Calculated properties

Crystal & Symmetry & Case & Theory & Remark & Result \\
\hline
cubic nickel monoaluminide & No. 221 & Sc substituting for Al at the (112) antiphase boundary, rigid-body shift (1/2)[11-1] & r²SCAN & - & QTAIM charge of Sc in the site adjacent to the fault plane 1.44 e; distance between scandium and its closest atom, for Sc on the site nearest the fault plane 2.524 Å; Q_Bader(Sc), far from the fault 1.48 e; Sc nearest-neighbour distance far from the fault plane 2.542 Å; V_rel (far from the fault) 7.4 Å³ \\
gas-phase oxidative-addition reaction [Rh(acac)(CO)] + HCl → [RhH(acac)Cl(CO)] & - & acac: acetylacetonate & r2SCAN-D4 on a saddle from the learned potential OrbMol-v2 & not checked against measurements; DFT didn't confirm this saddle & TS electronic energy relative to the isolated reactants (singlet surface, step 2 of 2) -105.8 kJ mol⁻¹ \\
aqueous-phase [SbF(OH)5]− & - & singlet state, octahedral geometry & B3LYP-D4/C-PCM with no outer waters & - & Sb–F bond length 1.995 Å; shortest Sb–OH bond length 2.005 Å; d_max(Sb–OH) 2.012 Å \\
Os2Al3 & I4/mmm & stoichiometric crystal & RPBE + transition-state theory with r2SCAN vibrations & the same calculation in r2SCAN missed its lab check on diffusion in compounds; a lower path may exist; uses lower magnetic states in which it wasn't relaxed & activation energy for net-transport (non-tracer) diffusion of whole formula units in the basal plane at 300 °C 3.87 eV; base-10 logarithm of the in-plane (basal) formula-unit diffusion coefficient for net, non-tracer transport, in cm²/s, at 100 °C -54.6; base-10 logarithm of the in-plane (basal) formula-unit diffusion coefficient for net, non-tracer transport, in cm²/s, at 300 °C -36.4; base-10 logarithm of the in-plane (basal) formula-unit diffusion coefficient for net, non-tracer transport, in cm²/s, at 400 °C -31.3 \\
gas-phase electron-impact dissociative ionization e + InBr3(C2H4) → InBr2(C2H4)⁺ + Br + 2e & - & - & ωB97M-V//ωB97X-D3(BJ) & not checked against measurements & thermodynamic threshold (T = 0 K) 10.31 eV \\
clean Cu(111) & - & reaction Hf(NMe2)4 → Hf(NMe2)3* + NMe2* (Hf(NMe2)4 = tetrakis(dimethylamido)hafnium) at a full inhibitor layer of ethanol (bound by EtOH → C2H5O* + ½ H2; 4.7 per nm²), less one molecule per cell,, in-plane cell area 1.48 nm², pressure of the gas 10 Pa & transition-state theory on rev-vdW-DF2//r2SCAN+rVV10 & not checked against measurements; an unconfirmed saddle; the inhibitors move aside, over an unknown barrier; with estimated vibrations & log10 of the surface reaction rate constant relative to the adsorbed state, k in s⁻¹, T = 250 °C 3.9 \\
gallium(III) nitride & - & Ge_N defect, charge -1, atom: N with 4 Ga at 1.91 to 1.97 Å, 3.3 Å from the defect & r²SCAN & - & ground-state Bader charge of N -1.61 e; change in N Bader charge relative to the perfect crystal 0.00 e \\
gas-phase dissociative ionization e⁻ + SnCl2(OEt) → SnCl2⁺ + OEt + 2 e⁻ & - & - & B2GP-PLYP-D3(BJ)//ωB97X-D3(BJ) & not checked against measurements; a structure keeps a stray imaginary mode & thermodynamic threshold (T = 0 K) 11.28 eV \\
free-standing (111) slab of polar orthorhombic (Pca21) ZrO2 with 8 cation layers & - & spontaneous polarization along c, positive termination takes up 1 OH⁻ and negative termination 1 H⁺, both per 46 Å² & r2SCAN+rVV10 & not checked against measurements & mean bond length ⟨d⟩ between OH and its 2 cation neighbours on the face with negative bound charge 2.22 Å; average Bader charge of OH coordinated to 2 cations on the negatively polarized surface -0.72 e \\
mono-H-terminated Si(100)-(2×1) (one H bonded to each dimer atom) & - & etch step (*Ge)2(*GeH)SiF + HF(g) → (*Ge)(*GeH)SiF2 + *GeH (HF breaking the Si-Ge back bond; Ge in place of three of the site's Si neighbours), 1.18 nm² surface cell & transition-state theory on HSE06-D3(BJ)//r2SCAN+rVV10 & r2SCAN+rVV10 missed its lab check on barriers & log10 of the gas-surface reaction rate per open site in s⁻¹ at 1 Torr and 25 °C, gas phase as the initial state -18.1; log10 of the gas-surface reaction rate per open site in s⁻¹ at 1 Torr and 250 °C, gas phase as the initial state -9.1; log10 of the gas-surface reaction rate per open site in s⁻¹ at 1 Torr and 600 °C, gas phase as the initial state -4.2; base-10 logarithm of the forward rate constant in s⁻¹ at 25 °C, with the adsorbed state as the initial state -13.4; base-10 logarithm of the forward rate constant in s⁻¹ at 250 °C, with the adsorbed state as the initial state -2.4; base-10 logarithm of the forward rate constant in s⁻¹ at 600 °C, with the adsorbed state as the initial state 3.4 \\
initially bare (110)-oriented rutile TiO2 after replacement of 2.6 × 10¹⁴ O atoms/cm² with 2 Br per atom removed & - & removal of one surface atom as TiBr4(g), 1.15 nm² surface cell & HSE06//r2SCAN+rVV10 & not checked against measurements; a rebuilt layer, which a real surface needn't reach; an upper bound; sensitive to the slab's thickness & lowest removal energy found among the sites, with any ligands supplied by the surface 2.47 eV \\
4H-carborundum & - & (V_Si + H_i) complex, 4H polytype, charge 0, spin 3/2, on the hexagonal site of Si, about C3v symmetry, nucleus: H with 1 C at 1.11 Å, part of the defect, 2.54 Å from the atom with the most spin & DD-PBE0 on HSE06 geometries & a state with opposed spins is lower; not HSE06's ground state & ¹H Fermi contact coupling 4.01 MHz; T(¹H) (A∥ = A_iso + 2T) 2.68 MHz; spin density integrated over the atom's Voronoi cell 0.095 electrons \\
MoSi2 & I4/mmm & Ta migration by the vacancy mechanism, on Mo's site, paired with a vacancy of Mo & optB86b-vdW on r2SCAN geometries & the same calculation in r2SCAN missed its lab check; may not be converged with the cell's size; a structure wasn't relaxed in its final electronic state; an upper bound & activation energy of diffusion at a fixed vacancy concentration 5.94 eV \\
clean α-Al2O3(0001) surface & - & reaction AlCl3* + pyridine(g) → AlCl3(py)* (py = pyridine) at a top Al atom (originally bonded to 3 O), 1.37 nm² surface cell & ωB97M-V//r2SCAN+rVV10 & not checked against measurements; a state may be metastable & ligand uptake energy (negative = exothermic) 1.37 eV \\
substitutional F at the O site in amorphous Ga2O3 & - & O site, originally CN = 3 with r(O–Ga) = 1.83, 1.90, 1.93 Å, E_C − E_F = 0, w.r.t. ½F2 and ½O2 & r²SCAN & a learned potential made the glass; not checked against measurements; one site in one model; includes a lasting rearrangement of the glass & formation energy in charge state -1 0.81 eV \\
the gas-phase dissociative ionization e⁻ + tBu-dad → (CH3)2CNCHCHNC(CH3)3⁺ (rearranged) + CH3 + 2 e⁻ & - & parent molecule: 1,4-di-tert-butyl-1,4-diazabutadiene & r2SCAN-D4//ωB97X-D3(BJ) & - & thermodynamic threshold (T = 0 K) 8.01 eV \\
the bcc Mo(110) / 4 atomic planes of fcc Rh(111) / bcc Mo(110) junction & - & listed from the bottom up, matched at 5:6:5 surface cells, strained by up to 2.8%, each crystal's close-packed rows turned from the last one's by 19° then 19° & r²SCAN & this method missed its lab check; an idealized interface; it has moments that may be an artifact & Rh/upper Mo interface work of adhesion 4.84 J/m^2 \\
OH-terminated amorphous SiO2 (4.1 OH nm⁻²) & - & reaction O-H* + Hf(MeCp)2Me(OMe) → O-Hf(MeCp)2(OMe)* + CH4 (Hf(MeCp)2Me(OMe) = methoxo(methyl)bis(methylcyclopentadienyl)hafnium) at a full inhibitor layer of butylphosphonic acid (bound by BuPO3H2 + OH* → PC4H10O3* + H2O; 3.4 per nm²), less one molecule per cell,, 1.45 nm² supercell & ωB97M-V//r2SCAN+rVV10 & not checked against measurements; a spectator ligand has slipped on or left its metal; one patch of a glass that a learned potential made; the slab has a lower form & saddle-point energy relative to the isolated reactants 0.58 eV; activation barrier from the adsorbed state 1.59 eV; change in transition-state energy due to the inhibitor (inhibited − uninhibited, most favorable site on each) 1.19 eV; ΔE_rxn (separated reactants → adsorbed products) -1.13 eV; energy of the separated products relative to the separated reactants -1.19 eV \\
B-niobia & - & Sb_Nb defect, best-case growth conditions for incorporation, μ_Sb = -1.87 eV and μ_Nb = -6.83 eV with the elemental standard states as zero & r2SCAN with HSE06 band edges & not checked against measurements & formation energy at the VBM for charge state 0 0.11 eV; defect formation energy E^f for a mid-gap Fermi level 0.11 eV \\
amorphous mixed oxide of indium, gallium and zinc in the atomic proportions 5:1:3 & - & O atom (bonded to 2 In, 1 Ga and 1 Zn; 2.54 Å from the defect) at interstitial H (charge -1; as H on metal; nearest metals In at 1.8 Å, Ga at 2.0 Å, Ga at 2.6 Å, Zn at 2.8 Å and In at 3.4 Å) & r²SCAN & not checked against measurements; a learned potential made the glass; usually not the lowest form at this charge; without the cell's charged background, about 0.2 eV higher per unit of positive charge; with the core hole its sign may differ & initial-state O 1s core-level shift (CLS) from the mean O binding energy in the defect-free film -0.13 eV; O 1s binding energy shift without final-state effects, relative to the same atom in the absence of the defect -0.11 eV \\
clean Nb(110) & - & surface Nb atom (bonded to 10 Nb; level with the surface's top heavy atom; one of 16 alike) & r2SCAN+rVV10 & - & lower end of the Nb–Nb bond-length range 2.78 Å; Nb-Nb bond length (max) 3.29 Å \\
cubic tungsten mononitride & No. 221 & - & r²SCAN & - & cell length a 4.101 Å \\
gas-phase reaction HfCl3 → HfCl2 + Cl & - & - & a collision-limit estimate on r2SCAN-D4//PBE0-D3(BJ) & not checked against measurements & log10 of an upper bound on the high-pressure rate constant in s⁻¹ at 200 °C -41.5; log10 of an upper bound on the high-pressure rate constant in s⁻¹ at 300 °C -31.4; log10 of an upper bound on the high-pressure rate constant in s⁻¹ at 400 °C -24.3 \\
tetragonal (P42/nmc) HfO2 with Al on 6.25% of the cation sites and Ta on 6.25% of the cation sites & - & clamped to the polar phase's (001) plane at 0% biaxial strain, in its own lowest orientation, one quasi-random Hf28Al2Ta2O64 cell & LDA & the same calculation in r2SCAN+rVV10 missed its lab check; the tetragonal cell is distorted, and is tetragonal only on average & one third of the trace of the static dielectric tensor at fixed strain 26.7; ε_⊥ at constant strain (4-fold axis in-plane) 34.6; lowest principal low-frequency permittivity at constant strain, electronic plus ionic 17.0; intermediate principal value of the clamped static dielectric tensor 28.3; largest principal static relative permittivity ε^S 34.6 \\